Calculated properties

## bare θ-TaN(0001), ending in Ta, etch step HCl(g) → Cl (on 3 Ta) + H (on 3 Ta) (HCl breaking its H-Cl bond), 0.89 nm² cell
r²SCAN+rVV10 results
remark: not checked against measurements; no saddle was found; the surface is metastable, as it has a lower form
activation barrier from the start of the path: 0.00 eV

## amorphous SiO$_{2}$ surface bearing 4.1 OH groups per nm², reaction O-H* + SiPh(OMe)3 → O-SiPh(OMe)2* + MeOH (SiPh(OMe)3 = trimethoxy(phenyl)silane), 1.45 nm² cell
HSE06-D3(BJ)//r²SCAN+rVV10 results
remark: r2SCAN+rVV10 missed its lab check on barriers; one patch of a glass that a learned potential made; the slab has a lower form
reaction barrier from the adsorbed state: 1.48 eV
ΔE‡ relative to the separated reactants: -0.14 eV

## Si(100)-(2×1), with one F on each dimer atom, etch step F2(g) → F (on a further Si and a further Si) + F (on a further Si), with the surface's Si-Si parted (the first reaction of F2 near the C-Si back bond of (*Si)CF3; once the site has reacted with 2 F2; C in place of the reacting Si atom), 1.18 nm² cell
RPBE//r²SCAN+rVV10 results
remark: r2SCAN+rVV10 missed its lab check on barriers; another bond may react more easily; the saddle may be that of another motion
activation energy E$_{a}$ with respect to the adsorbed reactant state: 0.21 eV
saddle-point energy relative to the separated-reactant asymptote: 0.35 eV
energy barrier for the reverse reaction: 5.03 eV
effective barrier (largest energy rise from an earlier to a later state along the pathway): 0.35 eV

## otherwise clean Si(001)-2×1, with its top two layers of Ge, reaction Cl* + H* → HCl(g) (recombinative desorption) at the two atoms of one dimer (Ge-Cl and Ge-H), 2.36 nm² cell
HSE06-D3(BJ)//r²SCAN+rVV10 results
remark: r2SCAN+rVV10 missed its lab check on barriers
activation energy: 1.67 eV
reverse barrier height with respect to the products in their adsorbed state: 0.14 eV
ΔE‡_overall, largest rise from any state to a subsequent one, desorption step included: 1.87 eV

## (10$\bar{1}$0) face of AlN with all outermost Al singly NH$_{2}$-terminated and all outermost N singly H-terminated, reaction N-AlMe(OiPr)* + NH2 → N-AlMe(OCMe2)* + NH3 (hydrogen abstraction by a radical; following N-H* + AlMe2(OiPr) → N-AlMe(OiPr)* + CH4; the grafted Al is bonded to one N and one NH2 of the surface), 0.93 nm² cell
r²SCAN+rVV10 results
remark: not checked against measurements; no saddle was found
activation barrier (from the start of the path): 0.00 eV
effective activation barrier E$_{eff}$ (maximum height of any state above any preceding state, desorption included): 0.28 eV

## amorphous Al$_{2}$O$_{3}$ surface bearing 7.2 OH groups per nm², reaction CoCp(CO)2 → Co(C5H5)(CO)* + CO (CoCp(CO)2 = dicarbonyl(cyclopentadienyl)cobalt), 1.11 nm² cell
ωB97M-V//r²SCAN+rVV10 results
remark: r2SCAN+rVV10 missed its lab check on barriers; includes a surface proton's move; its electronic state is in doubt; one patch of a glass that a learned potential made; the slab has a lower form
reaction barrier from the adsorbed state: 1.30 eV

## otherwise H-covered 4H-SiC(000-1) with bilayer steps, reaction C3H8(g) → CH(CH3)2* + H* (dissociative adsorption) at two neighbouring atoms of a step's edge (bare Si and bare Si), 2.62 nm² cell
RPBE//r²SCAN+rVV10 results
remark: r2SCAN+rVV10 missed its lab check on barriers; a spin crossing wasn't calculated; a structure isn't fully relaxed; its electronic state is in doubt
energy barrier measured from the adsorbed state: 1.30 eV
ΔE$_{TS}$ with reactants at infinite separation as reference: 1.47 eV
overall reaction barrier, maximum energy rise from any state to a subsequent state: 1.47 eV

## bare copper(111), reaction PhNMe2 → C8H10N* + H* (by C-H scission; PhNMe2 = N,N-dimethylaniline), 0.88 nm² cell
RPBE//r²SCAN+rVV10 results
remark: r2SCAN+rVV10 missed its lab check on barriers
reaction barrier from the adsorbed state: 1.03 eV
ΔE‡ relative to the separated reactants: 1.83 eV

## β-Si3N4(0001) with 6.0 OH and 6.0 NH per nm², etch step (*N)SiF3 + HCl(g) → *NH + SiClF3(g) (HCl breaking the last Si-N back bond; once the site has reacted with 2 HF), 1.50 nm² cell
HSE06-D3(BJ)//r²SCAN+rVV10 with a ωB97M-V cluster correction results
remark: r2SCAN+rVV10 missed its lab check on barriers; the reference surface relaxed to a lower form; the surface is metastable, as it has a lower form
activation energy E$_{a}$ with respect to the adsorbed reactant state: 1.20 eV
saddle-point energy relative to the separated-reactant asymptote: 0.77 eV
energy barrier for the back reaction from the adsorbed product complex: 1.24 eV

## bare cobalt(0001), reaction MoCl5 → MoCl5* (between the inhibitors) at a full inhibitor layer of acetic acid (bound by AcOH → C2H3O2* + ½ H2; 6.8 per nm²), less one molecule per cell,, 1.47 nm² cell
rev-vdW-DF2//r²SCAN+rVV10 results
remark: not checked against measurements; the adsorbed precursor is ionized, so this holds only at about one per cell; the inhibitors move aside, over an unknown barrier; the top may be a constrained point on the way into the layer
reaction barrier from the adsorbed state: 0.21 eV

## amorphous HfO$_{2}$ surface bearing 6.7 OH groups per nm², reaction C4H10N* + H* → BuNH2 at a full inhibitor layer of butylamine (bound by BuNH2 + OH* → C4H10N* + H2O; 4.2 per nm²), 1.19 nm² cell
optB88-vdW//r²SCAN+rVV10 results
remark: r2SCAN+rVV10 missed its lab check on layers' densities and losses; one patch of a glass that a learned potential made
activation barrier: 0.70 eV
ΔE$_{rxn}$ (adsorbed products): 0.10 eV
reaction energy including product desorption: 1.15 eV
E$_{des}$ of the gaseous product: 1.05 eV

## hydrogenated amorphous silicon carbide (SiC:H) with 42% H (modelled as Si40C44H60), reaction Si-CH3 + HF → Si-F + CH4 of one molecule with one Si-CH3 bond, at the bond with the lowest transition state found
r²SCAN on r²SCAN+rVV10 geometries results
remark: barely checked against measurements; the glass is a bond-switching model; probably about 0.2 eV too low, to judge by coupled cluster on molecules
activation energy relative to the molecule's lowest-energy state next to the bond: 1.59 eV

## 2×1-reconstructed clean Si(001) surface at −1.5% biaxial in-plane strain, reaction P (adatom) + Si (top layer) → P (top layer) + Si (adatom) (an adatom's exchange into the top layer), 2.29 nm² cell
rev-vdW-DF2//r²SCAN+rVV10 results
remark: not checked against measurements
activation energy: 0.89 eV
activation energy for the back reaction: 0.97 eV

## H-covered Ge(100)-(2×1) at 1 ML (one H per dimer atom), reaction Ge-H* + SiCl4 → Ge-SiCl3* + HCl (ligand exchange on a hydrogen-ended surface), 1.28 nm² cell
HSE06-D3(BJ)//r²SCAN+rVV10 results
remark: not checked against measurements
energy barrier measured from the adsorbed state: 1.81 eV
ΔE$_{TS}$ with reactants at infinite separation as reference: 1.31 eV
reverse barrier height with respect to the products in their adsorbed state: 1.49 eV
ΔE‡_overall, largest rise from any state to a subsequent one, desorption step included: 1.81 eV

## Ta(110) with 3.3 Cl/nm² on the terrace, etch step *TaCl3 + *Cl → TaCl4(g) (the Ta is an adatom, and takes Cl from the terrace), 1.23 nm² cell
rev-vdW-DF2//r²SCAN+rVV10 results
remark: not checked against measurements; a structure isn't fully relaxed; its electronic state is in doubt
activation energy: 0.88 eV
reverse activation barrier relative to an intermediate: 0.04 eV

## bare TiC(100), reaction MoO2Cl2 → MoOCl2* + O*, 1.21 nm² cell
optB88-vdW//r²SCAN+rVV10 results
remark: r2SCAN+rVV10 missed its lab check on barriers; a higher saddle may lie on the way
reaction barrier from the adsorbed state: 1.77 eV
ΔE‡ relative to the separated reactants: -1.62 eV

## hydroxylated monoclinic ZrO$_{2}$($\bar{1}$11) facet bearing 4.5 bridging OH groups per square nanometer, reaction O-H* + MoCl5 → O-MoCl4* + HCl, 1.33 nm² cell
r²SCAN+rVV10 results
remark: this method missed its lab check on barriers; a lower path may exist; includes a rearrangement of the surface
reaction barrier from the adsorbed state: 1.23 eV

## hydrogenated amorphous silicon carbonitride (SiCN:H) with 21% H (modelled as Si46N32C26H28), reaction Si-N + H2O → Si-OH + H-N of one molecule with one Si-N bond, at one 1.79 Å bond picked as typical, with the attacked Si bonded to 4 N, and the leaving N to 3 Si at angles of 115° and 124° to the bond
r²SCAN+rVV10 results
remark: barely checked against measurements; the glass is a bond-switching model; other bonds change too; this glass's gap and easiest reactions may be those of defects; probably about 0.2 eV too low, to judge by coupled cluster on molecules; includes the molecule's move from another atom, where it may react more easily
activation energy relative to the molecule's lowest-energy state next to the bond: 1.47 eV

## bare ruthenium(0001), reaction RuCp2 → C10H9Ru* + H* (by C-H scission; RuCp2 = bis(cyclopentadienyl)ruthenium), 1.01 nm² cell
optB88-vdW//r²SCAN+rVV10 results
remark: r2SCAN+rVV10 missed its lab check on barriers; a higher saddle may lie on the way; crowded by its periodic images; the adsorbed molecule has a nearly broken bond
reaction barrier from the adsorbed state: 0.65 eV

## (100) HfF$_{4}$, ligand transfer F* + Si(CH3)4 → CH3* + SiF(CH3)3, which hands CH3 to a top Hf atom (originally bonded to 6 F), 1.52 nm² cell
RPBE//r²SCAN+rVV10 results
remark: r2SCAN+rVV10 missed its lab check on barriers
energy barrier from the adsorbed state: 1.62 eV
saddle-point energy relative to the separated reactants: 2.08 eV
energy barrier of the back reaction from the adsorbed products: 1.00 eV
max_(i<j) (E$_{j}$ − E$_{i}$) along the reaction path, including desorption: 2.08 eV

## clean Si(001)-2×1, strained by +1.5% in its plane, reaction In (second layer) + Si (top layer) → In (top layer) + Si (second layer) (direct exchange between the top two layers; the two bonded atoms swap places directly, with no adatom or vacancy to help), 2.44 nm² cell
HSE06-D3(BJ)//r²SCAN+rVV10 results
remark: not checked against measurements
activation energy: 1.34 eV
activation energy for the back reaction: 1.99 eV

## Cu$_{2}$O(100) with 5.6 bridging OH/nm² (model of native copper oxide), reaction Si(nPr)(OMe)3 → Si(nPr)(OMe)2* + OMe* (Si(nPr)(OMe)3 = trimethoxy(propyl)silane), 1.43 nm² cell
optB88-vdW//r²SCAN+rVV10 results
remark: r2SCAN+rVV10 missed its lab check on barriers; a lower path may exist
reaction barrier from the adsorbed state: 1.21 eV
ΔE‡ relative to the separated reactants: 0.03 eV

## bare TiN(100), reaction Hf(MeCp)2Me(OMe) → Hf(MeCp)2(OMe)* + Me* (Hf(MeCp)2Me(OMe) = methoxo(methyl)bis(methylcyclopentadienyl)hafnium), 1.16 nm² cell
r²SCAN+rVV10 results
remark: this method missed its lab check on barriers; a higher saddle may lie on the way; crowded by its periodic images
reaction barrier from the adsorbed state: 0.64 eV
ΔE‡ relative to the separated reactants: -0.77 eV

## clean (001) surface of GaAs in the β2(2×4) structure, reaction In(CH3)3(g) → In(CH3)2* + CH3* (dissociative adsorption) at the two atoms of one dimer (bare As and bare As), the dimer is a top one, 2.55 nm² cell
r²SCAN+rVV10 results
remark: this method missed its lab check on barriers
energy barrier measured from the adsorbed state: 1.14 eV
ΔE$_{TS}$ with reactants at infinite separation as reference: 0.43 eV
activation energy for the back reaction: 1.98 eV
overall reaction barrier, maximum energy rise from any state to a subsequent state: 1.14 eV

## amorphous InGaZnO$_{4}$ with 6.9 OH groups per square nanometer, reaction O-Ti(NMe2)3* + H2O → O-Ti(NMe2)2(OH)* + HNMe2 (co-reactant's ligand exchange; following O-H* + Ti(NMe2)4 → O-Ti(NMe2)3* + HNMe2; the grafted Ti is bonded to two O of the surface), 1.16 nm² cell
rev-vdW-DF2//r²SCAN+rVV10 results
remark: r2SCAN+rVV10 missed its lab check on barriers; a higher saddle may lie on the way; one patch of a glass that a learned potential made
energy barrier measured from the adsorbed state: 0.75 eV
ΔE$_{TS}$ with reactants at infinite separation as reference: -0.17 eV
E$_{a}$,rev (from an intermediate): 0.64 eV
ΔE‡_overall, largest rise from any state to a subsequent one, desorption step included: 0.87 eV

## pristine mixed-dimer-terminated InP(001)-2×4, reaction Sb(CH3)3(g) → Sb(CH3)2* + CH3* (dissociative adsorption; Sb(CH3)2 goes to the In atom and CH3 to the P atom) at the two atoms of one dimer (bare In and bare P), 2.77 nm² cell
r²SCAN+rVV10 results
remark: this method missed its lab check on barriers
energy barrier measured from the adsorbed state: 2.48 eV
ΔE$_{TS}$ with reactants at infinite separation as reference: 1.66 eV
activation energy for the back reaction: 2.82 eV